Computed values

1. Au4Ca3Sb4Sr [Fmm2, no. 42]: hybrid DFT (HSE06) (remark: doubtful: the cell and its end members may not have kept one structure) energy of mixing from SrAuSb and CaAuSb in the P-6m2 structure 4.590 meV/atom